1. EtSH adsorbed on AlN(0001), with three F for every four top Al atoms, coverage 1.00 per nm², intact: r2SCAN+rVV10 (remark: the slab has an unscreened polarization field; a bond of the surface opens) shortest bond from adsorbate S to surface Al 2.39 Å, shortest hydrogen bond (S-H···F, from the adsorbate's H to the acceptor) 1.85 Å, largest change in S-C bond length on adsorption 0.022 Å, largest change in C-H bond length on adsorption 0.015 Å, largest change in S-H bond length on adsorption 0.014 Å